Simulation summary

## Ca2Ag3InAl4 (P-4m2)
r²SCAN results
real part of the relative permittivity at 633 nm: -3.8
imaginary permittivity ε″ at 633 nm: 14

## Zr6TiAs2 (P-62m)
r²SCAN results
real part of the relative permittivity at 633 nm: -3.2
imaginary permittivity ε″ at 633 nm: 26

## MgAu5Zn2 (Fmm2)
r²SCAN results
real part of the relative permittivity at 633 nm: -18
imaginary permittivity ε″ at 633 nm: 8.2

## Ho4FeGa12 (Im-3m)
r²SCAN results
real part of the relative permittivity at 633 nm: -4.5
imaginary permittivity ε″ at 633 nm: 27

## Cu2PdSiTe4 (I-42m)
r2SCAN+rVV10 results
real part of the relative permittivity at 633 nm: 2.8
imaginary permittivity ε″ at 633 nm: 6.0

## Sr5CaZn6 (Cmmm)
r²SCAN results
real part of the relative permittivity at 633 nm: -6.6
imaginary permittivity ε″ at 633 nm: 12

## Ca3Rh2H (C2/c)
r²SCAN results
real part of the relative permittivity at 633 nm: 5.2
imaginary permittivity ε″ at 633 nm: 16

## Cs3Pb2Br9 (P-3m1)
r2SCAN+rVV10 results
real part of the relative permittivity at 633 nm: 2.8
imaginary permittivity ε″ at 633 nm: 1.1